Calculated properties

compound & theory & remark & vibrational contribution to the thermal conductivity at 300 K [W/m-K] \\
\hline
amorphous Fe71B29 & r2SCAN & a learned potential made the glass; this method failed its lab check & 0.86 \\
amorphous Co57Fe28B15 & r2SCAN & a learned potential made the glass; this method failed its lab check & 0.94 \\
amorphous Fe70B24W6 & r2SCAN & a learned potential made the glass; this method failed its lab check & 0.83 \\
Fe62Co7Hf7B24 glass & r2SCAN & a learned potential made the glass; this method failed its lab check & 0.78 \\